PbCd3SnTe5 (Cm) was studied in PET-OMat-S (machine-learned potential) (remark: doubtful: the cell and its end members may not have kept one structure), where its formation energy referenced to the I4/m phases of PbSn₄Te₅ and PbCd₄Te₅ equals -1.465 meV per atom.
Within PET-OMat-S (machine-learned potential), PbCdSn3Te5 (Cm) (remark: doubtful: the cell and its end members may not have kept one structure) is found to have a formation energy referenced to the I4/m phases of PbSn₄Te₅ and PbCd₄Te₅ of -1.391 meV per atom.